Simulation summary

(001) tetragonal CsF2 surface in I4/mmm, #139, 14.2 Å film
functional: GGA-PBEsol
surface energy γ: 0.07 J/m²

cubic Nb6RuAu in Pm-3, #200, Ag dopant on an Au site (Ag_{Au}), 1 in 4
functional: r²SCAN
electronic density of states near the Fermi level (within about 0.4 eV): 0.762 states/eV per atom

trigonal Ca9Sn3O2 in P-3m1, #164, neutral Ca monovacancy (V_{Ca}) (14-fold site), 28-atom cell
functional: r²SCAN
net spin magnetization integrated over the cell: 2 Bohr magnetons
highest spin magnetic moment among all atomic sites: 0.042 Bohr magnetons

trigonal RbFeS2O8 in P-3, #147, neutral S monovacancy (V_{S}), 36-atom cell
functional: r²SCAN
remark: not the ground state; doubtful: two programs disagree under PBEsol
net spin magnetization integrated over the cell: 15 Bohr magnetons

tetragonal HfPd14Ag in P4/mmm, #123, neutral Pd monovacancy (V_{Pd}) (site 2 of 5), 32-atom cell
functional: HSE06
electronic density of states near the Fermi level (within about 0.4 eV): 0.747 states/eV per atom

(001) orthorhombic InBr2 surface in Pnna, #52, 15.5 Å film
functional: r²SCAN
electron affinity (EA): 3.94 eV

cubic Ba3Nb4O12 in Im-3m, #229
functional: PBEsol+DMFT
maximum long-time d-shell magnetic moment in the paramagnetic phase: 0.120 Bohr magnetons
max. d-shell μ_inst: 1.420 Bohr magnetons

Sc2TiB6 in P6/mmm, (10-10) surface, 13.9 Å film
functional: r2SCAN+D3(BJ)-ATM
vacuum work function: 3.59 eV

Rb2LiRhH6 in P-3m1, (11-20) surface, 8.9 Å film
functional: HISS
remark: doubtful: it includes the strain energy of another functional's geometry
surface energy γ: 0.35 J/m²

cubic Mg3AuN in Pm-3m, #221, Cl dopant on a N site (Cl_{N}), 1 in 8
functional: SevenNet-0 (machine-learned potential)
energy of substitution: 0.79 eV

(100) tetragonal CaMnRhP2 surface in I-4m2, #119, 5.9 Å film
functional: r²SCAN
net magnetization: 0.69 μB/atom

ScHfAg4 in P4/mmm
functional: r²SCAN
heat of formation: -0.15 eV/atom